First-principles data

rev-vdW-DF2 gives a 5-layer stack of MoS2 in AbA CaC BcB CaC AcA stacking (sites lettered from the bottom, anions in capitals) (remark: not checked against measurements) a Δz between the facing atomic planes of layers 1 and 2 (bottom layer = 1) of 3.018 Å, a Δz between the facing atomic planes of layers 2 and 3 (bottom layer = 1) of 3.018 Å, a Δz between the facing atomic planes of layers 3 and 4 (bottom layer = 1) of 3.017 Å and a Δz between the facing atomic planes of layers 4 and 5 (bottom layer = 1) of 3.041 Å.

rev-vdW-DF2 gives MoSe2 (3 layers, stacked AbA BcB CaC) (sites lettered from the bottom, anions in capitals) (remark: not checked against measurements) a Δz between the facing atomic planes of layers 1 and 2 (bottom layer = 1) of 3.157 Å and a Δz between the facing atomic planes of layers 2 and 3 (bottom layer = 1) of 3.158 Å.

rev-vdW-DF2 gives a 5-layer stack of BN in Ab Bc Ca Ac Ba stacking (sites lettered from the bottom, anions in capitals) (remark: not checked against measurements) a Δz between the facing atomic planes of layers 1 and 2 (bottom layer = 1) of 3.272 Å, a Δz between the facing atomic planes of layers 2 and 3 (bottom layer = 1) of 3.262 Å, a Δz between the facing atomic planes of layers 3 and 4 (bottom layer = 1) of 3.279 Å and a Δz between the facing atomic planes of layers 4 and 5 (bottom layer = 1) of 3.273 Å.

LDA gives a stack of α-In2Se3 (fourfold side down), α-In2Se3 (fourfold side up) and α-In2Se3 (fourfold side down) (bottom to top) in AbBcA BcAaB AbBcA stacking (sites lettered from the bottom, anions in capitals) (remark: not checked against measurements) a Δz between the facing atomic planes of layers 1 and 2 (bottom layer = 1) of 2.677 Å and a Δz between the facing atomic planes of layers 2 and 3 (bottom layer = 1) of 2.961 Å.

r2SCAN+rVV10 predicts that an AbA BcB CaC AbA homostructure of 4 WS2 monolayers (sites lettered from the bottom, anions in capitals) has a Δz between the facing atomic planes of layers 1 and 2 (bottom layer = 1) of 3.131 Å, a Δz between the facing atomic planes of layers 2 and 3 (bottom layer = 1) of 3.123 Å and a Δz between the facing atomic planes of layers 3 and 4 (bottom layer = 1) of 3.132 Å.

r2SCAN+rVV10 gives trilayer WS2–MoS2–WS2 stacked AbA–BcB–AbA from the bottom up (sites lettered from the bottom, anions in capitals, strained to a common lattice) (remark: not checked against measurements) a Δz between the facing atomic planes of layers 1 and 2 (bottom layer = 1) of 3.117 Å and a Δz between the facing atomic planes of layers 2 and 3 (bottom layer = 1) of 3.117 Å.

r2SCAN+rVV10 predicts that a 4-layer stack of H-MoTe2 in AbA CaC AbA BcB stacking (sites lettered from the bottom, anions in capitals) has a Δz between the facing atomic planes of layers 1 and 2 (bottom layer = 1) of 3.571 Å, a Δz between the facing atomic planes of layers 2 and 3 (bottom layer = 1) of 3.564 Å and a Δz between the facing atomic planes of layers 3 and 4 (bottom layer = 1) of 3.567 Å.

rev-vdW-DF2 gives trilayer MoSe2/MoSe2/WSe2 (AbA/BaB/AbA, bottom layer first) (sites lettered from the bottom, anions in capitals, strained to a common lattice) (remark: not checked against measurements) a Δz between the facing atomic planes of layers 1 and 2 (bottom layer = 1) of 3.163 Å and a Δz between the facing atomic planes of layers 2 and 3 (bottom layer = 1) of 3.169 Å.

rev-vdW-DF2 gives a 4-layer stack of WSe2 in AbA BcB AbA BaB stacking (sites lettered from the bottom, anions in capitals) (remark: not checked against measurements) a Δz between the facing atomic planes of layers 1 and 2 (bottom layer = 1) of 3.183 Å, a Δz between the facing atomic planes of layers 2 and 3 (bottom layer = 1) of 3.184 Å and a Δz between the facing atomic planes of layers 3 and 4 (bottom layer = 1) of 3.176 Å.

optB86b-vdW gives a 3-layer stack of InSe in AbbA BaaB AbbA stacking (sites lettered from the bottom, anions in capitals) (remark: not checked against measurements) a Δz between the facing atomic planes of layers 1 and 2 (bottom layer = 1) of 3.072 Å and a Δz between the facing atomic planes of layers 2 and 3 (bottom layer = 1) of 3.072 Å.

rev-vdW-DF2 predicts that a stack of α-In2Se3-type In2S3 (fourfold side up), α-In2Se3-type In2S3 (fourfold side down) and α-In2Se3-type In2S3 (fourfold side down) (bottom to top) in AcBbA BaAcB AbBcA stacking (sites lettered from the bottom, anions in capitals) (remark: not checked against measurements; rough, as the gap is nearly or fully closed) has a Δz between the facing atomic planes of layers 1 and 2 (bottom layer = 1) of 3.004 Å and a Δz between the facing atomic planes of layers 2 and 3 (bottom layer = 1) of 2.925 Å.

LDA predicts that a stack of α-In2Se3-type Ga2Se3 (fourfold side down), α-In2Se3-type Ga2Se3 (fourfold side down) and α-In2Se3-type Ga2Se3 (fourfold side up) (bottom to top) in AbBcA BcCaB CbAaC stacking (sites lettered from the bottom, anions in capitals) (remark: not checked against measurements; rough, as the gap is nearly or fully closed) has a Δz between the facing atomic planes of layers 1 and 2 (bottom layer = 1) of 2.981 Å and a Δz between the facing atomic planes of layers 2 and 3 (bottom layer = 1) of 2.967 Å.